First-principles data

With MACE-MPA-0 (machine-learned potential), we obtain for La2YLuO6 [Cm, #8] (remark: doubtful: the cell and its end members may not have kept one structure) a mixing energy relative to La3LuO6 and Y3LuO6 in the Cm structure of 15.06 meV per atom.